First-principles data

Crystal  Space group  Theory  Remark  Result
GeTe(11-20) [R3m] with a Ti5Si3(10-10) [P6_3/mcm] overlayer  -  r2SCAN+rVV10  this method failed a lab check: work of separation  W_sep 2.74 J/m2
Bi2Sn2O7(110) [Fd-3m] with a RuO2(100) [P4_2/mnm] overlayer  -  r2SCAN+rVV10  this method failed a lab check: work of separation  W_sep 0.876 J/m2
tetragonal Ta4CuNa3O12  P4_2/nmc  DFT-r2SCAN  -  E_form -2.73 eV atom⁻¹
film of GaN(10-10) [P6_3mc] on B6As(01-12) [R-3m]  -  r2SCAN+rVV10 with HSE06 band edges  -  E_v(GaN) - E_v(B6As) -0.335 eV; E_c(GaN) - E_c(B6As) -0.527 eV
ScAlN2(010) [Pmc2_1] [wurtzite (10-10)] with a Si(111) [Fd-3m] overlayer  -  r2SCAN+rVV10  -  W_sep 2.31 J/m2; shortest nearest-neighbor distance across the interface 1.80 angstrom; dipole-induced potential shift at the interface 2.98 eV
Cd(0001)/orthorhombic perovskite-structured LaScO3(100) interface  -  r2SCAN+rVV10 with HSE06 band edges  -  n-SBH 2.25 eV
monolayer WSi2N4/Cu(100)  -  r2SCAN+rVV10  -  unrelaxed interfacial cleavage energy 0.495 J/m2; interface distance d 2.88 angstrom; WF of the contact 4.60 eV; change in E_vac after adding the 2D layer -1.05 eV
K2Te(111) [Fm-3m] with a Pt(111) [Fm-3m] overlayer  -  r2SCAN+rVV10  this method failed a lab check: work of separation  W_sep 1.01 J/m2